HSE12 run on trigonal TiHfSe₃Te (space group P3m1, No. 156), I_Te defect, on 1 of 4 sublattice sites finished: density of states within about 0.4 eV of the Fermi level = 0.299 states/eV per atom